Relaxed structures from a DFT study of interstitial O near the interface of amorphous Al2O3 on amorphous InGaZnO4

They can include metastable forms and reference structures, such as a clean host or a free molecule. Learned potentials proposed many of the starting structures, and made any amorphous part.

A periodic cell (Al52Ga20In20O159Zn20), relaxed in r2SCAN:
271
Lattice="11 0 0 0 11 0 0 0 25.6374" pbc="T T T"
O 7.566 9.483 0.227
O 0.277 9.928 0.247
Ga 8.301 3.761 0.314
In 2.568 3.958 0.49
Zn 6.941 0.242 0.733
Zn 3.547 0.552 0.678
O 5.697 7.174 0.671
Ga 5.683 5.286 1.074
O 8.957 5.338 1.111
In 3.574 7.51 1.092
O 1.385 7.724 1.144
In 9.399 9.104 1.069
O 5.826 3.224 1.171
In 10.938 6.154 1.175
O 3.83 5.385 1.333
O 3.097 2.217 1.645
O 9.104 2.674 1.598
Zn 0.001 2.909 1.633
O 3.332 9.804 1.564
O 0.458 0.993 1.745
Zn 1.456 9.643 1.848
O 0.931 4.488 2.181
O 5.773 0.295 2.393
O 8.819 10.694 2.396
O 9.626 7.549 2.545
Ga 5.75 2.126 2.578
O 6.38 5.492 2.866
Zn 8.449 5.814 2.979
Ga 10.393 0.336 3.072
O 4.278 7.718 3.123
Ga 2.801 2.024 3.432
Zn 8.85 2.896 3.491
O 0.376 9.734 3.494
In 4.232 9.889 3.454
O 6.715 9.039 3.568
O 1.03 6.721 3.716
O 7.148 2.122 3.79
O 4.561 2.663 3.915
Zn 4.946 4.649 3.969
Ga 1.311 4.878 3.982
Ga 10.714 7.987 3.981
In 7.446 0.001 4.125
O 2.849 0.351 4.125
O 9.368 4.546 4.273
Zn 2.848 7.123 4.293
In 6.009 7.185 4.285
O 1.592 3.006 4.358
O 10.071 1.461 4.492
O 3.182 5.186 4.569
O 5.836 9.516 4.769
Zn 1.566 10.193 5.047
O 7.899 6.824 5.063
O 2.914 8.839 5.142
Ga 5.69 2.431 5.531
O 6.146 4.234 5.539
O 8.736 10.074 5.51
Zn 0.095 2.961 5.668
O 10.623 8.125 5.78
O 0.835 4.916 5.91
O 6.642 0.95 5.961
In 8.294 4.944 5.999
O 5.024 6.819 6.129
In 2.77 4.055 6.399
In 9.751 0.552 6.516
O 4.116 2.326 6.599
In 8.635 8.218 6.59
O 0.807 10.756 6.742
Zn 0.269 6.541 6.758
In 3.859 8.302 6.934
O 9.686 2.649 7.026
Zn 2.707 0.934 7.114
O 1.465 2.532 7.182
O 4.145 10.407 7.298
Zn 5.633 5.392 7.375
O 9.401 6.29 7.419
O 1.721 7.686 7.619
In 6.353 10.826 7.661
O 7.403 4.426 7.816
O 7.019 8.81 7.798
Ga 0.79 9.297 7.909
O 3.98 4.51 8.04
O 8.421 0.418 8.175
In 8.061 2.552 8.536
Ga 4.388 2.714 8.568
O 10.097 9.05 8.634
O 6.05 1.875 8.655
In 0.225 3.056 8.812
Zn 8.515 5.516 9.047
O 4.174 8.327 9.041
O 3.305 1.167 9.115
Ga 3.863 10.223 9.211
O 5.91 6.115 9.265
O 1.941 9.77 9.346
O 10.932 1.113 9.527
Zn 2.238 7.601 9.584
O 9.421 3.809 9.659
In 6.287 8.15 9.659
O 5.681 10.387 9.808
O 1.678 3.902 10.014
In 9.343 10.937 10.029
Zn 1.629 0.52 10.119
Ga 9.97 7.902 10.139
O 8.298 7.073 10.237
Ga 4.678 5.287 10.336
O 4.519 3.421 10.389
O 0.472 6.923 10.383
Zn 6.09 1.257 10.561
O 8.041 1.517 10.601
O 3.19 6.411 10.764
Ga 2.863 3.012 11.202
O 9.746 9.365 11.313
In 1.188 5.329 11.607
O 2.169 1.4 11.701
In 9.178 2.852 11.738
O 3.379 9.36 11.819
O 5.428 5.926 12.014
Zn 7.517 6.284 11.977
Ga 4.218 7.509 11.972
O 5.891 8.484 11.961
O 5.202 1.219 12.241
O 10.953 3.671 12.267
O 8.113 4.541 12.4
Zn 4.994 10.324 12.392
O 2.825 4.241 12.543
O 10.106 1.054 12.747
Ga 0.926 1.265 13.037
Ga 9.793 8.942 13.114
O 8.3 7.75 13.225
Ga 2.286 9.12 13.317
Zn 4.348 4.898 13.431
O 0.544 8.28 13.418
O 3.257 7.358 13.507
O 0.577 5.616 13.647
Ga 5.922 2.035 13.685
O 7.777 2.182 13.756
Ga 6.688 8.44 13.77
O 1.529 10.753 13.905
O 5.866 3.84 14.018
Al 0.06 3.994 14.059
Al 7.745 4.062 14.057
O 6.248 10.194 14.064
O 0.981 2.507 14.343
O 9.489 9.939 14.607
Al 0.649 6.989 14.652
In 9.306 1.072 14.781
O 9.433 3.798 14.842
O 7.468 5.584 15.038
O 3.122 9.243 15.102
O 5.737 7.613 15.224
O 4.128 5.704 15.344
Al 3.65 7.517 15.324
O 5.315 1.453 15.376
O 10.211 7.245 15.62
Al 1.951 10.447 15.643
O 1.979 6.786 15.745
Al 6.184 10.933 15.669
O 3.074 3.408 15.835
Al 5.829 5.695 15.827
Al 8.646 6.497 16.049
Al 1.41 2.525 16.087
O 0.667 4.271 16.088
Al 2.454 5.058 16.085
Al 9.834 8.983 16.078
O 7.825 0.316 16.221
O 2.252 1.003 16.315
Al 4.598 2.765 16.414
O 8.188 8.25 16.363
O 0.478 9.673 16.375
O 10.534 1.875 16.479
Al 9.822 3.579 16.667
O 5.747 4.106 16.777
O 5.533 9.757 16.798
Al 6.514 8.224 16.936
O 8.074 2.811 17.242
O 8.928 5.149 17.195
O 3.964 7.671 17.297
O 6.648 6.396 17.37
Al 7.282 4.325 17.625
O 2.736 10.172 17.713
Al 7.898 1.154 17.776
O 4.299 1.943 17.934
O 2.523 5.22 17.859
Al 4.196 9.317 17.856
O 1.541 2.587 18.066
Al 0.992 9.592 18.086
Al 2.638 1.061 18.152
Al 2.736 6.884 18.338
O 10.317 3.52 18.502
Al 10.883 1.795 18.641
Al 1.155 4.313 18.64
O 1.375 7.956 18.569
O 10.185 9.102 18.555
O 6.485 0.538 18.652
O 6.745 8.508 18.718
O 0.869 0.213 18.837
O 9.32 0.818 18.762
O 0.118 5.755 18.895
Al 7.203 6.793 19.149
Al 9.457 5.053 19.217
O 7.468 4.745 19.335
O 8.941 6.841 19.335
Al 10.695 7.446 19.278
Al 5.12 1.521 19.477
O 4.554 9.351 19.643
Al 9.477 10.306 19.661
Al 6.383 9.975 19.797
O 3.338 0.9 19.898
O 3.46 6.749 19.952
O 1.877 4.251 20.347
O 5.951 6.396 20.354
O 0.443 1.926 20.453
O 5.991 2.808 20.463
O 7.992 10.179 20.521
Al 0.973 0.21 20.724
Al 6.156 4.63 20.79
Al 4.844 7.77 20.751
O 5.569 0.358 20.885
O 2.069 9.768 20.86
O 9.767 4.717 20.95
O 0.106 7.488 21.008
Al 3.76 10.482 20.955
Al 2.949 5.482 21.062
O 10.444 10.375 21.091
Al 1.298 3.008 21.479
O 6.2 8.781 21.472
O 4.379 4.58 21.637
Al 6.595 1.66 21.828
Al 0.054 5.793 21.819
Al 1.664 8.181 21.781
O 3.614 8.245 22.02
Al 7.59 9.619 22.148
O 1.825 6.288 22.162
O 8.263 2.342 22.262
O 7.188 4.86 22.307
Al 8.87 4.194 22.395
O 1.001 0.48 22.54
O 2.695 2.465 22.501
O 0.439 3.987 22.641
O 3.873 10.938 22.77
Al 4.145 3.379 22.92
Al 10.608 10.25 22.88
O 6.983 0.104 23.02
O 9.06 9.084 23.002
O 5.61 2.403 23.136
O 9.789 5.95 23.103
Al 2.474 0.863 23.308
O 0.767 8.867 23.286
O 5.022 6.431 23.617
Al 4.141 7.902 23.647
Al 6.581 5.761 23.717
Al 9.276 7.47 23.778
Al 5.351 10.822 23.762
Al 8.7 1.725 23.885
O 10.002 0.541 24.195
O 9.313 3.55 24.211
O 7.577 7.167 24.208
Al 0.097 3.952 24.333
O 5.354 9.116 24.268
O 4.058 3.483 24.689
O 2.823 8.037 24.777
O 2.152 0.545 24.968
Al 5.714 2.641 25.026
Al 1.042 8.402 25.023
O 6.696 4.606 25.102
O 5.204 0.808 25.248
O 7.502 1.958 25.196
O 0.987 5.167 25.22
O 10.261 7.678 25.245
Al 6.553 8.218 25.224
O 0.595 2.591 25.34
Al 0.449 0.757 25.506

A periodic cell (Al52Ga20In20O159Zn20), relaxed in r2SCAN:
271
Lattice="11 0 0 0 11 0 0 0 25.6374" pbc="T T T"
O 7.609 9.487 0.209
Ga 8.281 3.748 0.328
O 0.324 9.937 0.278
In 2.578 3.966 0.468
Zn 6.976 0.273 0.605
Zn 3.579 0.519 0.671
O 5.726 7.188 0.672
Ga 5.702 5.296 1.067
O 8.987 5.318 1.098
In 3.6 7.524 1.111
In 9.443 9.095 1.053
O 5.908 3.227 1.168
In 10.96 6.161 1.174
O 1.406 7.73 1.155
O 3.852 5.381 1.323
O 3.076 2.214 1.562
Zn 10.945 2.933 1.644
O 3.421 9.796 1.602
O 9.039 2.661 1.651
O 0.441 1.024 1.754
Zn 1.538 9.65 1.884
O 0.918 4.498 2.197
O 5.913 0.327 2.26
O 8.886 10.62 2.433
O 9.641 7.541 2.546
Ga 5.799 2.123 2.579
O 6.397 5.517 2.863
Zn 8.461 5.791 2.959
Ga 10.444 0.314 3.099
O 4.242 7.664 3.134
Ga 2.773 2.047 3.348
O 0.422 9.718 3.518
In 4.354 9.914 3.536
Zn 8.795 2.831 3.554
O 4.508 2.785 3.768
O 1.034 6.736 3.767
O 2.782 0.337 3.938
Zn 4.911 4.725 3.945
O 7.09 2.048 3.958
Ga 1.328 4.89 3.995
Ga 10.711 7.998 3.995
In 7.431 10.854 3.998
O 6.227 9.229 4.103
O 9.316 4.512 4.275
Zn 2.833 7.177 4.342
In 6.016 7.232 4.267
O 1.613 3.02 4.355
O 10.097 1.454 4.5
O 3.167 5.23 4.64
O 7.913 6.85 5.03
Zn 1.646 10.232 5.046
O 5.1 0.498 5.099
O 3.028 8.901 5.186
Ga 5.546 2.388 5.401
O 6.086 4.193 5.533
O 8.73 10.079 5.494
Zn 0.096 2.949 5.653
O 10.607 8.132 5.801
O 6.38 0.593 5.917
O 0.8 4.898 5.925
In 8.235 4.957 5.973
O 5.077 6.856 6.163
In 2.745 4.071 6.435
In 9.784 0.522 6.506
O 4.097 2.371 6.644
In 8.605 8.23 6.591
Zn 0.225 6.527 6.748
O 0.829 10.733 6.741
O 9.681 2.609 7.022
In 3.872 8.287 7.01
Zn 2.735 0.921 7.183
O 1.459 2.511 7.181
Zn 5.612 5.363 7.357
O 9.353 6.295 7.412
O 4.093 10.37 7.476
O 1.722 7.664 7.617
O 7.389 4.399 7.795
In 6.27 10.773 7.845
O 7.013 8.791 7.871
Ga 0.784 9.273 7.9
O 8.357 0.411 8.113
O 3.955 4.536 8.097
In 8.06 2.545 8.528
O 6.038 1.856 8.641
Ga 4.373 2.717 8.577
O 10.079 9.045 8.625
In 0.209 3.046 8.795
Zn 8.482 5.502 9.036
O 4.173 8.277 9.132
O 3.28 1.186 9.179
O 5.926 6.065 9.265
O 1.884 9.734 9.389
Ga 3.8 10.158 9.385
O 10.877 1.09 9.472
Zn 2.199 7.545 9.585
O 9.411 3.801 9.652
In 6.295 8.081 9.712
O 5.636 10.388 9.94
O 1.674 3.859 10.008
In 9.298 10.903 9.977
Zn 1.564 0.521 10.098
Ga 9.957 7.886 10.133
O 8.292 7.048 10.249
Ga 4.654 5.258 10.306
O 4.542 3.385 10.402
O 0.443 6.881 10.365
Zn 6.057 1.334 10.588
O 8.025 1.502 10.579
O 3.16 6.365 10.77
Ga 2.867 2.958 11.188
O 9.724 9.358 11.294
In 1.19 5.288 11.595
O 2.132 1.365 11.689
In 9.171 2.827 11.734
O 3.4 9.368 11.774
O 5.409 5.902 11.994
Zn 7.513 6.261 11.992
Ga 4.212 7.48 11.954
O 5.899 8.443 11.973
O 5.178 1.225 12.265
O 10.939 3.656 12.266
Zn 5.052 10.31 12.345
O 8.101 4.515 12.393
O 2.827 4.189 12.531
O 10.096 1.043 12.749
Ga 0.914 1.253 13.042
Ga 9.797 8.939 13.098
O 8.309 7.738 13.222
Ga 2.304 9.135 13.294
Zn 4.343 4.865 13.416
O 0.553 8.283 13.384
O 3.252 7.38 13.488
O 0.591 5.606 13.629
Ga 5.917 2.03 13.701
O 7.774 2.171 13.756
Ga 6.701 8.429 13.778
O 1.534 10.746 13.904
O 5.867 3.835 14.027
Al 0.061 3.99 14.058
Al 7.745 4.049 14.057
O 6.268 10.188 14.055
O 0.98 2.5 14.339
Al 0.662 6.991 14.618
O 9.495 9.933 14.594
In 9.307 1.067 14.783
O 9.433 3.795 14.837
O 7.47 5.581 15.026
O 3.138 9.248 15.089
O 5.743 7.608 15.221
O 4.129 5.705 15.32
Al 3.653 7.52 15.312
O 5.32 1.445 15.388
O 10.221 7.242 15.587
Al 1.963 10.442 15.643
O 1.982 6.788 15.725
Al 6.193 10.925 15.664
O 3.078 3.41 15.827
Al 5.829 5.693 15.817
Al 8.661 6.491 16.026
Al 1.414 2.525 16.081
O 0.669 4.272 16.069
Al 2.455 5.06 16.072
Al 9.845 8.975 16.058
O 7.833 0.311 16.219
O 2.255 1.003 16.309
Al 4.6 2.766 16.414
O 8.199 8.241 16.353
O 0.483 9.668 16.368
O 10.536 1.876 16.476
Al 9.823 3.579 16.662
O 5.747 4.109 16.773
O 5.543 9.748 16.791
Al 6.526 8.217 16.932
O 8.075 2.815 17.235
O 8.935 5.154 17.183
O 3.965 7.668 17.285
O 6.65 6.391 17.366
Al 7.286 4.334 17.618
O 2.742 10.169 17.7
Al 7.903 1.158 17.772
O 2.525 5.222 17.846
Al 4.202 9.313 17.847
O 4.299 1.946 17.933
Al 2.64 1.062 18.146
O 1.545 2.592 18.057
Al 0.996 9.592 18.082
Al 2.742 6.884 18.334
O 10.322 3.524 18.495
O 6.489 0.538 18.642
Al 10.889 1.8 18.636
Al 1.162 4.316 18.639
O 1.383 7.956 18.562
O 10.196 9.105 18.56
O 6.757 8.508 18.711
O 0.878 0.217 18.827
O 9.326 0.823 18.758
O 0.126 5.759 18.892
Al 7.214 6.794 19.145
Al 9.466 5.057 19.215
O 7.481 4.749 19.329
O 8.951 6.844 19.333
Al 10.704 7.45 19.279
Al 5.126 1.522 19.471
O 4.561 9.35 19.633
Al 9.488 10.312 19.659
Al 6.39 9.976 19.79
O 3.339 0.899 19.892
O 3.468 6.751 19.946
O 1.885 4.255 20.344
O 5.96 6.398 20.346
O 0.454 1.932 20.443
O 6.005 2.81 20.448
O 8.001 10.182 20.512
Al 0.985 0.215 20.715
Al 4.854 7.77 20.748
Al 6.167 4.633 20.782
O 2.073 9.766 20.85
O 5.574 0.361 20.875
O 9.783 4.722 20.947
Al 3.763 10.481 20.944
O 0.118 7.491 21.009
Al 2.959 5.485 21.057
O 10.454 10.386 21.088
Al 1.308 3.009 21.479
O 6.211 8.784 21.462
O 4.392 4.586 21.623
Al 6.614 1.664 21.816
Al 0.07 5.795 21.817
Al 1.676 8.185 21.782
O 3.625 8.249 22.018
Al 7.604 9.619 22.139
O 8.286 2.345 22.243
O 1.839 6.29 22.16
O 7.203 4.868 22.295
Al 8.882 4.201 22.388
O 1.015 0.492 22.529
O 2.71 2.473 22.497
O 0.45 3.986 22.642
O 3.874 10.936 22.754
Al 4.162 3.388 22.908
Al 10.627 10.258 22.877
O 6.992 0.105 23.001
O 9.077 9.088 22.993
O 5.631 2.421 23.114
O 9.807 5.952 23.102
Al 2.485 0.871 23.305
O 0.788 8.879 23.29
O 5.04 6.442 23.606
Al 4.158 7.91 23.647
Al 6.598 5.77 23.706
Al 5.356 10.825 23.731
Al 9.297 7.477 23.772
Al 8.74 1.743 23.865
O 10.021 0.54 24.196
O 9.317 3.558 24.203
O 7.597 7.174 24.2
Al 0.097 3.964 24.335
O 5.376 9.125 24.259
O 4.085 3.507 24.674
O 2.848 8.05 24.786
O 2.164 0.558 24.965
Al 5.726 2.655 25.006
Al 1.073 8.419 25.035
O 6.707 4.617 25.088
O 5.201 0.829 25.197
O 7.524 1.961 25.158
O 1.003 5.173 25.216
O 10.29 7.686 25.236
Al 6.577 8.229 25.217
O 0.567 2.604 25.355
Al 0.47 0.769 25.525

A periodic cell (Al52Ga20In20O159Zn20, charge +2), relaxed in r2SCAN:
271
Lattice="11 0 0 0 11 0 0 0 25.6374" pbc="T T T"
O 7.605 9.47 0.246
Ga 8.308 3.746 0.316
O 0.318 9.914 0.27
In 2.605 3.913 0.492
Zn 6.966 0.256 0.581
Zn 3.59 0.472 0.624
O 5.753 7.173 0.674
In 3.618 7.477 1.014
Ga 5.726 5.287 1.099
O 1.428 7.699 1.13
In 9.45 9.058 1.054
O 5.913 3.2 1.186
O 9.034 5.279 1.162
In 10.996 6.13 1.18
O 3.868 5.363 1.316
O 3.402 9.73 1.504
O 3.268 2.162 1.636
O 9.067 2.595 1.581
Zn 10.952 2.873 1.609
O 0.501 0.982 1.767
Zn 1.532 9.606 1.851
O 0.986 4.381 2.161
O 5.85 0.199 2.277
Ga 5.705 2.022 2.516
O 8.924 10.563 2.482
O 9.699 7.54 2.58
O 6.436 5.504 2.894
Zn 8.525 5.775 3.013
Ga 10.499 0.263 3.111
O 4.386 7.66 3.055
Ga 2.909 1.922 3.398
In 4.394 9.811 3.36
Zn 8.808 2.78 3.457
O 0.519 9.707 3.545
O 1.067 6.642 3.657
O 7.131 1.907 3.779
Ga 1.383 4.801 3.912
O 2.988 0.227 3.998
O 4.65 2.587 3.979
Zn 5.059 4.604 4.007
Ga 10.835 7.983 3.989
Zn 2.903 7.05 4.1
In 7.522 10.767 4.074
O 9.402 4.385 4.279
In 6.113 7.264 4.279
O 1.725 2.877 4.392
O 10.105 1.427 4.491
O 3.239 5.109 4.498
O 6.091 9.348 4.467
O 8.016 6.78 4.985
O 2.965 8.694 5.11
Zn 1.79 10.233 5.099
Ga 6.084 2.269 5.41
O 6.324 4.087 5.5
O 8.86 9.9 5.468
Zn 0.01 2.939 5.58
O 0.859 4.768 5.791
O 10.808 8.016 5.826
In 8.342 4.866 5.984
O 7.246 1.001 6.128
O 5.14 6.632 6.071
In 2.754 3.764 6.158
O 4.77 0.131 6.498
In 9.659 0.526 6.464
O 4.511 1.586 6.56
In 8.774 8.096 6.596
Zn 0.324 6.319 6.718
O 0.704 10.624 6.673
In 3.782 7.95 6.837
O 9.761 2.614 7.09
O 3.677 10.43 7.086
O 1.487 2.492 7.223
Zn 5.689 5.189 7.32
O 9.469 6.123 7.362
O 4.182 3.946 7.573
O 1.777 7.418 7.593
Ga 0.707 8.992 7.602
O 7.083 8.704 7.684
O 7.455 4.369 7.848
In 6.792 10.765 7.761
Zn 1.799 0.727 7.929
O 8.748 0.355 8.391
O 10.091 8.747 8.427
Ga 4.485 2.438 8.591
In 8.14 2.516 8.564
O 6.18 1.733 8.726
O 4.237 8.311 8.822
In 0.271 3.063 8.856
Zn 8.588 5.465 9.033
O 1.95 9.667 9.095
Ga 3.934 10.141 9.052
O 3.399 0.992 9.193
O 5.785 6.027 9.164
O 0.419 1.019 9.525
In 6.298 8.037 9.505
Zn 2.175 7.616 9.577
O 5.763 10.255 9.647
O 9.488 3.796 9.706
O 1.68 4.021 9.999
Ga 9.936 7.899 10.064
O 8.251 7.038 10.182
O 4.46 3.422 10.267
In 9.69 0.209 10.362
Ga 4.701 5.252 10.395
O 0.444 6.932 10.399
Zn 1.959 0.035 10.596
Zn 6.23 1.048 10.598
O 8.095 1.59 10.626
O 3.253 6.487 10.706
Ga 2.833 3.077 11.148
O 9.773 9.342 11.24
In 1.13 5.363 11.631
O 3.095 9.689 11.719
O 2.251 1.495 11.78
In 9.153 2.958 11.787
O 5.469 5.893 12.026
Zn 7.55 6.36 12.006
Ga 4.255 7.388 12.012
O 5.699 8.566 12.018
O 5.265 1.199 12.206
O 10.98 3.658 12.319
O 10.169 0.988 12.405
O 8.147 4.638 12.445
O 2.858 4.339 12.472
Zn 4.8 10.365 12.484
Ga 0.905 1.333 12.991
Ga 9.759 8.994 13.065
O 8.214 7.876 13.161
Ga 2.194 9.191 13.3
O 3.198 7.502 13.445
O 0.485 8.318 13.405
Zn 4.353 4.786 13.5
O 0.508 5.662 13.636
Ga 6.006 1.977 13.668
O 7.876 2.189 13.705
Ga 6.612 8.534 13.778
O 1.434 10.813 13.908
O 5.911 3.787 13.968
Al 0.02 4.046 14.127
Al 7.73 4.127 14.083
O 6.186 10.286 14.086
O 0.769 2.445 14.389
O 9.47 10.028 14.548
Al 0.588 7.036 14.645
In 9.329 1.124 14.849
O 9.38 3.85 14.881
O 7.416 5.665 15.018
O 3.084 9.32 15.062
O 5.685 7.692 15.223
O 4.111 5.765 15.272
Al 3.614 7.595 15.3
O 5.333 1.515 15.372
O 10.151 7.303 15.602
Al 1.914 10.508 15.643
O 1.956 6.835 15.688
Al 6.164 10.99 15.714
O 3.052 3.458 15.756
Al 5.794 5.804 15.843
O 0.656 4.318 16.006
Al 2.426 5.109 16.048
Al 9.793 9.053 16.037
Al 1.376 2.57 16.093
Al 8.585 6.562 16.072
O 7.822 0.356 16.237
O 2.24 1.066 16.297
O 8.144 8.34 16.325
Al 4.577 2.824 16.391
O 0.427 9.737 16.359
O 10.488 1.923 16.529
Al 9.751 3.617 16.703
O 5.71 4.192 16.749
O 5.494 9.809 16.814
Al 6.495 8.303 16.956
O 8.026 2.857 17.247
O 8.887 5.198 17.188
O 3.926 7.712 17.267
O 6.65 6.474 17.357
Al 7.239 4.377 17.631
O 2.697 10.216 17.67
Al 7.879 1.2 17.8
O 2.494 5.261 17.817
O 4.28 2.01 17.914
Al 4.149 9.355 17.854
O 1.52 2.648 18.041
Al 2.619 1.111 18.139
Al 0.955 9.639 18.075
Al 2.712 6.918 18.329
O 10.296 3.572 18.499
O 1.36 8.002 18.544
O 6.457 0.579 18.637
O 10.172 9.15 18.563
Al 10.863 1.843 18.654
Al 1.148 4.361 18.657
O 6.738 8.557 18.725
O 0.857 0.265 18.823
O 9.3 0.871 18.782
O 0.109 5.801 18.88
Al 9.445 5.104 19.223
Al 7.199 6.846 19.165
O 7.453 4.804 19.331
O 8.936 6.89 19.331
Al 10.689 7.493 19.277
Al 5.105 1.573 19.465
O 4.531 9.388 19.628
Al 9.465 10.35 19.666
Al 6.364 10.023 19.801
O 3.33 0.941 19.869
O 3.452 6.773 19.928
O 1.882 4.286 20.342
O 0.445 1.968 20.444
O 6 2.848 20.445
O 5.943 6.437 20.358
O 7.978 10.222 20.514
Al 0.963 0.245 20.718
Al 4.833 7.808 20.732
Al 6.155 4.669 20.798
O 2.063 9.803 20.848
O 5.554 0.404 20.873
O 9.777 4.752 20.941
Al 3.748 10.528 20.934
O 0.111 7.518 21.004
Al 2.955 5.517 21.061
O 10.437 10.413 21.09
Al 1.308 3.036 21.479
O 6.184 8.827 21.46
O 4.383 4.614 21.636
Al 6.613 1.695 21.811
Al 0.063 5.82 21.814
Al 1.667 8.21 21.776
O 3.61 8.254 22.004
Al 7.596 9.637 22.135
O 8.289 2.368 22.249
O 1.826 6.312 22.159
O 7.203 4.882 22.306
Al 8.892 4.224 22.393
O 0.999 0.517 22.533
O 2.707 2.491 22.498
O 0.437 4 22.641
O 3.867 10.951 22.748
Al 4.159 3.405 22.914
Al 10.614 10.27 22.875
O 6.992 0.123 22.997
O 9.064 9.098 22.993
O 5.632 2.443 23.115
O 9.798 5.959 23.098
Al 2.478 0.885 23.298
O 0.773 8.892 23.282
O 5.043 6.444 23.635
Al 4.162 7.913 23.62
Al 6.601 5.769 23.725
Al 5.357 10.826 23.71
Al 9.294 7.484 23.764
Al 8.738 1.743 23.863
O 10.019 0.54 24.209
O 9.337 3.555 24.225
O 7.602 7.173 24.205
Al 0.124 3.946 24.338
O 5.375 9.128 24.257
O 4.085 3.484 24.688
O 2.836 8.036 24.739
O 2.17 0.543 24.958
Al 5.737 2.652 25.003
Al 1.065 8.4 25.008
O 6.724 4.614 25.117
O 5.219 0.817 25.194
O 7.518 1.954 25.154
O 1.028 5.148 25.231
O 10.292 7.663 25.235
Al 6.578 8.225 25.209
O 0.619 2.579 25.352
Al 0.475 0.739 25.512
